DFT results

DFT-r2SCAN run on RuCu2Al6 (P-3m1), (11-20)-oriented surface, film thickness 8.1 Å finished: mean nearest-neighbour (NN) spacing = 2.446 Å, z_max − z_min of the slab's atomic positions = 6.284 Å, min. internuclear distance = 2.416 Å
DFT-r2SCAN run on Ti6GaN (R-3), (11-20)-oriented surface, film thickness 11.5 Å finished: mean nearest-neighbour (NN) spacing = 2.128 Å, z_max − z_min of the slab's atomic positions = 10.59 Å, min. internuclear distance = 1.947 Å
DFT-PBEsol run on AuCuF6 (P2_1/c), (010)-oriented surface, film thickness 5.5 Å finished: mean nearest-neighbour (NN) spacing = 1.856 Å, z_max − z_min of the slab's atomic positions = 5.365 Å, min. internuclear distance = 1.716 Å
DFT-HSE06 run on ordered BaSe0.5Te0.5 (P4/mmm), (110)-oriented surface, film thickness 13.5 Å finished: mean nearest-neighbour (NN) spacing = 3.333 Å, z_max − z_min of the slab's atomic positions = 10.60 Å, min. internuclear distance = 3.216 Å
DFT-r2SCAN run on InAlPSb (P2_1/m), (010)-oriented surface, film thickness 9.9 Å finished: mean nearest-neighbour (NN) spacing = 2.569 Å, z_max − z_min of the slab's atomic positions = 8.047 Å, min. internuclear distance = 2.340 Å
DFT-r2SCAN run on YNi4Sb2 (P4_2/mnm), (001)-oriented surface, film thickness 10.0 Å finished: mean nearest-neighbour (NN) spacing = 2.539 Å, z_max − z_min of the slab's atomic positions = 8.507 Å, min. internuclear distance = 2.422 Å
DFT-r2SCAN run on IrSi (P2_1/c), (010)-oriented surface, film thickness 20.5 Å finished: mean nearest-neighbour (NN) spacing = 2.393 Å, z_max − z_min of the slab's atomic positions = 18.77 Å, min. internuclear distance = 2.313 Å
DFT-r2SCAN run on LaCoGeN (P4/nmm), (100) surface, 7.6 Å film finished: mean nearest-neighbour (NN) spacing = 2.133 Å, z_max − z_min of the slab's atomic positions = 6.198 Å, min. internuclear distance = 1.942 Å
DFT-r2SCAN run on PtNi3Al4 (I4/mmm), (100)-oriented surface, film thickness 4.1 Å finished: mean nearest-neighbour (NN) spacing = 2.460 Å, z_max − z_min of the slab's atomic positions = 2.174 Å, min. internuclear distance = 2.414 Å
DFT-HSE06 run on LaNbO4 (I4_1/a), (101)-oriented surface, film thickness 14.6 Å finished: mean nearest-neighbour (NN) spacing = 1.942 Å, z_max − z_min of the slab's atomic positions = 13.66 Å, min. internuclear distance = 1.803 Å
DFT-HSE06 run on RbSr2BiO5 (Immm), (100)-oriented surface, film thickness 6.3 Å finished: mean nearest-neighbour (NN) spacing = 2.259 Å, z_max − z_min of the slab's atomic positions = 4.182 Å, min. internuclear distance = 2.060 Å
DFT-r2SCAN run on Y2Rh2Au (P4/mbm), (100)-oriented surface, film thickness 3.6 Å finished: mean nearest-neighbour (NN) spacing = 2.672 Å, z_max − z_min of the slab's atomic positions = 1.836 Å, min. internuclear distance = 2.652 Å
DFT-r2SCAN run on SrHgPb (P6_3mc), (11-20)-oriented surface, film thickness 7.5 Å finished: mean nearest-neighbour (NN) spacing = 3.118 Å, z_max − z_min of the slab's atomic positions = 5.754 Å, min. internuclear distance = 2.972 Å
DFT-PBEsol run on SiS2, (010)-cut slab, approximately 12 Å thick, with O on the outermost S sites finished: mean nearest-neighbour (NN) spacing = 1.994 Å, thickness excluding van der Waals radii = 9.301 Å, d_NN between a substituted site and the rest of the film = 1.530 Å
DFT-r2SCAN run on Y6In2N (Fm-3m), (111)-oriented surface, film thickness 5.5 Å finished: mean nearest-neighbour (NN) spacing = 2.605 Å, z_max − z_min of the slab's atomic positions = 2.900 Å, min. internuclear distance = 2.394 Å
DFT-HSE06 run on In2S2Se (C2/c), (001) surface, 8.9 Å film finished: mean nearest-neighbour (NN) spacing = 2.523 Å, z_max − z_min of the slab's atomic positions = 6.431 Å, min. internuclear distance = 2.471 Å
DFT-r2SCAN run on TiTa2Nb6 (C2/m), (001)-oriented surface, film thickness 5.0 Å finished: mean nearest-neighbour (NN) spacing = 2.589 Å, z_max − z_min of the slab's atomic positions = 3.881 Å, min. internuclear distance = 2.536 Å
DFT-PBEsol run on Ga, (010)-cut slab, approximately 12 Å thick, with In on the outermost Ga sites finished: mean nearest-neighbour (NN) spacing = 2.719 Å, thickness excluding van der Waals radii = 10.70 Å, d_NN between a substituted site and the rest of the film = 3.122 Å
r2SCAN+D3(BJ) run on Nb2WS6 (C2/m), sheet, 2 layers finished: mean nearest-neighbour (NN) spacing = 2.418 Å, thickness excluding van der Waals radii = 9.274 Å, average interlayer spacing = 6.043 Å
DFT-r2SCAN run on Zr5C4 (R-3m), (10-11)-oriented surface, film thickness 8.6 Å finished: mean nearest-neighbour (NN) spacing = 2.196 Å, z_max − z_min of the slab's atomic positions = 7.560 Å, min. internuclear distance = 2.105 Å
DFT-HSE06 run on Ga2STe2 (Imm2), (100)-oriented surface, film thickness 6.2 Å finished: mean nearest-neighbour (NN) spacing = 2.345 Å, z_max − z_min of the slab's atomic positions = 5.817 Å, min. internuclear distance = 2.210 Å
DFT-r2SCAN run on Pt3Pd2Ga (C2/m), (010)-oriented surface, film thickness 12.5 Å finished: mean nearest-neighbour (NN) spacing = 2.651 Å, z_max − z_min of the slab's atomic positions = 11.39 Å, min. internuclear distance = 2.598 Å
DFT-r2SCAN run on Hf2NiAsP (P6_3/mmc), (10-10)-oriented surface, film thickness 9.8 Å finished: mean nearest-neighbour (NN) spacing = 2.431 Å, z_max − z_min of the slab's atomic positions = 8.394 Å, min. internuclear distance = 2.098 Å
r2SCAN+D3(BJ) run on TiSbSe4 (C2/m), sheet, 2 layers finished: mean nearest-neighbour (NN) spacing = 2.593 Å, thickness excluding van der Waals radii = 9.215 Å, average interlayer spacing = 6.072 Å
DFT-r2SCAN run on Zr2Nb2Pd (I4/mmm), (101)-oriented surface, film thickness 9.8 Å finished: mean nearest-neighbour (NN) spacing = 2.788 Å, z_max − z_min of the slab's atomic positions = 8.801 Å, min. internuclear distance = 2.721 Å
DFT-r2SCAN run on Ti2Rh (I4/mmm), (110)-oriented surface, film thickness 6.4 Å finished: mean nearest-neighbour (NN) spacing = 2.589 Å, z_max − z_min of the slab's atomic positions = 4.280 Å, min. internuclear distance = 2.579 Å
DFT-r2SCAN run on ordered Sn0.5Ge0.5Te (Fdd2), (100)-oriented surface, film thickness 6.5 Å finished: mean nearest-neighbour (NN) spacing = 2.787 Å, z_max − z_min of the slab's atomic positions = 4.176 Å, min. internuclear distance = 2.572 Å
DFT-r2SCAN run on CuAl8 (I4/mmm), (100)-oriented surface, film thickness 8.4 Å finished: mean nearest-neighbour (NN) spacing = 2.670 Å, z_max − z_min of the slab's atomic positions = 6.680 Å, min. internuclear distance = 2.626 Å
DFT-PBEsol run on CaMgY2, (110)-cut slab, thickness: approx. 8 Å, indexing: ordered cell, substitution: Na for outermost Ca finished: mean nearest-neighbour (NN) spacing = 3.270 Å, thickness excluding van der Waals radii = 5.478 Å, d_NN between a substituted site and the rest of the film = 3.731 Å
rev-vdW-DF2 run on RuInI6 (C2), free-standing 2D crystal, 2 ML finished: mean nearest-neighbour (NN) spacing = 2.723 Å, thickness excluding van der Waals radii = 9.655 Å, average interlayer spacing = 6.467 Å
r2SCAN+D3(BJ) run on WSSe (Pm), free-standing 2D crystal, 1 ML finished: mean nearest-neighbour (NN) spacing = 2.444 Å, thickness excluding van der Waals radii = 3.362 Å, unit-cell edge length a = 3.235 Å, cell parameter along the b axis = 5.598 Å
DFT-HSE06 run on GaAlSb2 (I-42d), (110) surface, 17.4 Å film finished: mean nearest-neighbour (NN) spacing = 2.653 Å, z_max − z_min of the slab's atomic positions = 15.78 Å, min. internuclear distance = 2.631 Å